{"compound": "Ca3PdGa3Ge2", "space_group": "P-62m", "method": "hybrid DFT (HSE06)", "calculated VBM–CBM gap [eV]": 0.00}
{"compound": "La2Ni2SbP", "space_group": "P-6m2, No. 187", "system": "platinum at the nickel position (Pt_Ni) (next to 3 Sb), on 1 of 8 sublattice sites", "method": "DFT (r2SCAN)", "N(E) within ~0.4 eV of EF [states/eV per atom]": 0.494}
{"compound": "TlCdSbCl6", "space_group": "P312, No. 149", "system": "neutral chlorine vacancy defect (Vac_Cl), 27-atom simulation cell", "method": "DFT (PBEsol)", "net spin magnetization integrated over the cell [Bohr magnetons]": 0.999, "largest on-site spin moment [Bohr magnetons]": 0.338}
{"compound": "Zr5Ni2Pt", "space_group": "P-4m2", "method": "EAM (force field)", "remark": "doubtful: the cell and its end members may not have kept one structure", "mixing enthalpy with respect to P-4m2 Zr5Pt3 and P-4m2 Zr5Ni3 [meV/atom]": -6.623}
{"compound": "Ta2Co5NiAl4", "space_group": "I4/mmm", "method": "MACE-MPA-0 (machine-learned potential)", "volume [Å³ per atom]": 12.6}
{"compound": "LuBiO2 (lutetium bismuth oxide)", "space_group": "R-3m, No. 166", "system": "(11-20) surface plane, 3.4-Å-thick slab", "method": "DFT (r2SCAN)", "conduction band minimum below the vacuum level [eV]": 3.70}
{"compound": "Bi2SeO6", "space_group": "Ccce", "system": "(110) surface, 8.0 Å film", "method": "hybrid DFT (HSE06)", "average nearest-neighbor distance [Å]": 1.873, "height difference between the highest and lowest nuclei in the film [Å]": 7.713, "closest atom–atom distance [Å]": 1.613}
{"compound": "PbClBr", "space_group": "Pnma, No. 62", "system": "(110) surface plane, 5.9-Å-thick slab", "method": "HSEsol", "calculated direct band gap [eV]": 4.350}